Simulation summary

[r2SCAN] In2La2Ge (Cmcm): magnetization = 0.033 T, spin polarization at EF = 5 %